Calculated properties

According to GW (G₀W₀@r2SCAN), C substituting for N (site 1 of 4) in InAl3N4 (space group P21) (1 in 16) has a computed widest gap near the Fermi level of 1.979 eV and a computed gap between filled and empty levels of 1.659 eV.